Computed values

| Compound | Space group | Case | Functional | Result |
|---|---|---|---|---|
| AgH<sub>4</sub>GaO<sub>4</sub> | P2/m, no. 10 | at 3 GPa | PBEsol+D3 | computed minimum direct band gap 1.050 eV |
| TiV2NbO8 | C2/m | -1% biaxial strain in the (010) plane | PBE | net magnetic moment μ 0.25 μ_B/atom |
| titania | P3<sub>2</sub>21, no. 154 | +2.4% biaxial (11-20) strain at constant perpendicular cell length | Buckingham (force field) | strain energy 12.34 meV/atom; direction-averaged in-plane stress σ<sub>ip</sub> (positive for tension) 3.715 GPa |
| Ga<sub>4</sub>N<sub>3</sub>Bi | P-4m2, no. 115 | - | PBE | ΔE<sub>f</sub> -0.15 eV atom⁻¹ |